* WRhPt₂ [Pmmn]: r2SCAN meta-GGA principal component of the electric field gradient at the tungsten site 8.79 ×10²¹ V/m², electric field gradient asymmetry η at the tungsten nucleus 0.77, principal component of the electric field gradient at the rhodium site 5.61 ×10²¹ V/m², electric field gradient asymmetry η at the rhodium nucleus 0.84
* Sr₂PdSn₃ [Cm]: r2SCAN meta-GGA principal component of the electric field gradient at the palladium site -2.18 ×10²¹ V/m², electric field gradient asymmetry η at the palladium nucleus 0.28, magnitude of the Pd quadrupole coupling constant 34.8 MHz, position of the highest-frequency peak in the palladium NQR spectrum 10.3 MHz